Computed values

Al<sub>2</sub>InTlBr<sub>8</sub> in P-1 by rev-vdW-DF2 (remark: doubtful) => direction-averaged hole mass m<sub>h</sub> (harmonic mean) 1.120 m0
Li2N2S3O3 in C2 by revPBE+D3(BJ) (remark: doubtful) => direction-averaged hole mass m<sub>h</sub> (harmonic mean) 1.673 m0
B<sub>2</sub>NP in R3m by DFT (r2SCAN) => direction-averaged hole mass m<sub>h</sub> (harmonic mean) 0.289 m0
ordered GaSe<sub>0.5</sub>S<sub>0.5</sub> in P3m1 by GLLB-SC => direction-averaged hole mass m<sub>h</sub> (harmonic mean) 0.435 m0
SnZrSiGeO<sub>8</sub> in Pmmm by DFT (r2SCAN) => direction-averaged hole mass m<sub>h</sub> (harmonic mean) 2.180 m0
ordered Al<sub>0.5</sub>In<sub>0.5</sub>GaZnO<sub>4</sub> in C2/m by DFT-PBEsol (remark: doubtful) => direction-averaged hole mass m<sub>h</sub> (harmonic mean) 2.367 m0
ordered Hf<sub>0.75</sub>Zr<sub>0.25</sub>O<sub>2</sub> in P2<sub>1</sub> by DFT-PBEsol => direction-averaged hole mass m<sub>h</sub> (harmonic mean) 3.663 m0, E<sub>mix</sub> (ref. HfO<sub>2</sub> and ZrO<sub>2</sub>, both Pbca) 0.683 meV per atom
Al5AsSbP3 in Pm by DFT-PBE => direction-averaged hole mass m<sub>h</sub> (harmonic mean) 0.342 m0
Pt<sub>3</sub>Cs<sub>2</sub>S<sub>4</sub> in Fmmm by DFT (r2SCAN) => direction-averaged hole mass m<sub>h</sub> (harmonic mean) 1.205 m0
Sc2AlInGa2N6 in C2 by DFT (LDA) (remark: doubtful) => direction-averaged hole mass m<sub>h</sub> (harmonic mean) 0.510 m0
BiSnSbTe<sub>4</sub> in R3m, atomically thin sheet, layer number N = 1 by rev-vdW-DF2 => direction-averaged hole mass m<sub>h</sub> (harmonic mean) 0.176 m0
AlSe in C2/m, atomically thin sheet, 3 monolayers by DFT (LDA) => direction-averaged hole mass m<sub>h</sub> (harmonic mean) 1.096 m0
GaAl<sub>5</sub>Sb<sub>2</sub>As<sub>4</sub> in P3m1 by r2SCAN+D3(BJ) => direction-averaged hole mass m<sub>h</sub> (harmonic mean) 0.225 m0
PbZrSrBaO<sub>6</sub> in F-43m by TASK (remark: doubtful) => direction-averaged hole mass m<sub>h</sub> (harmonic mean) 1.179 m0
ordered AlSb<sub>0.25</sub>As<sub>0.75</sub> in P-43m by revPBE => direction-averaged hole mass m<sub>h</sub> (harmonic mean) 0.200 m0
Hf2ZrSnO8 in Cm by DFT (LDA) (remark: doubtful) => direction-averaged hole mass m<sub>h</sub> (harmonic mean) 3.056 m0
ordered ScTa<sub>0.5</sub>Nb<sub>0.5</sub>O<sub>4</sub> in P2 by DFT-PBEsol (remark: doubtful) => direction-averaged hole mass m<sub>h</sub> (harmonic mean) 3.040 m0
GaIn<sub>5</sub>As<sub>2</sub>P<sub>4</sub> in P1 by DFT-PBEsol => direction-averaged hole mass m<sub>h</sub> (harmonic mean) 0.079 m0, Voigt–Reuss–Hill shear modulus 32.65 GPa, Young's modulus E in the Hill approximation 83.92 GPa, maximum phonon frequency at Γ (simulation cell) 336.4 cm⁻¹, E<sub>mix</sub> (ref. Ga<sub>3</sub>AsP<sub>2</sub> and In<sub>3</sub>AsP<sub>2</sub>, both Cc) 8.419 meV per atom, VRH Poisson's ratio 0.285
Tl<sub>3</sub>AsS<sub>3</sub> in R3m by RPBE => direction-averaged hole mass m<sub>h</sub> (harmonic mean) 0.398 m0
TiCs<sub>2</sub>Cl<sub>3</sub>Br<sub>3</sub> in R3m by r2SCAN+rVV10 => direction-averaged hole mass m<sub>h</sub> (harmonic mean) 1.056 m0, Voigt–Reuss–Hill shear modulus 8.33 GPa, Young's modulus E in the Hill approximation 21.17 GPa, C<sub>11</sub> 28.14 GPa, C<sub>12</sub> 9.86 GPa
Bi<sub>2</sub>Sb<sub>4</sub>Se<sub>6</sub>Te<sub>3</sub> in C2/m by PBE+D3(BJ) (remark: doubtful: the gap is so narrow that the bands may be inverted) => direction-averaged hole mass m<sub>h</sub> (harmonic mean) 0.113 m0
1T-SnSe<sub>2</sub> in P-3m1, atomically thin sheet, 2 monolayers by rev-vdW-DF2 => direction-averaged hole mass m<sub>h</sub> (harmonic mean) 0.331 m0
Hg2Zn3S4Se in R3m by PBEsol+D3 => direction-averaged hole mass m<sub>h</sub> (harmonic mean) 0.220 m0
Ca4Te3Se in Pm-3m by DFT (r2SCAN) => direction-averaged hole mass m<sub>h</sub> (harmonic mean) 0.352 m0
TiSnBa<sub>2</sub>O<sub>6</sub> in Amm2 by DFT-PBE (remark: doubtful) => direction-averaged hole mass m<sub>h</sub> (harmonic mean) 1.124 m0
Zn<sub>8</sub>SeS<sub>6</sub>O in F-43m by PBE+D4+U => direction-averaged hole mass m<sub>h</sub> (harmonic mean) 0.402 m0
SnPbSi3Ge5 in P1 by r2SCAN+rVV10 => direction-averaged hole mass m<sub>h</sub> (harmonic mean) 0.093 m0
ordered In<sub>0.5</sub>Ga<sub>0.5</sub>Se<sub>0.5</sub>Te<sub>0.5</sub> in Cm by r2SCAN+D3(BJ)-ATM+SOC => direction-averaged hole mass m<sub>h</sub> (harmonic mean) 0.208 m0
Sc3B5N8 in Cm by DFT-PBEsol (remark: doubtful) => direction-averaged hole mass m<sub>h</sub> (harmonic mean) 1.197 m0
BaSrF4 in R-3m by WC (remark: doubtful) => direction-averaged hole mass m<sub>h</sub> (harmonic mean) 4.230 m0
Ga<sub>3</sub>In<sub>2</sub>AlN<sub>6</sub> in C2/m by r2SCAN+D3(BJ) (remark: doubtful) => direction-averaged hole mass m<sub>h</sub> (harmonic mean) 0.583 m0
CsKAgSbCl6 in F-43m by DFT-PBEsol => direction-averaged hole mass m<sub>h</sub> (harmonic mean) 0.358 m0, maximum phonon frequency at Γ (simulation cell) 274.3 cm⁻¹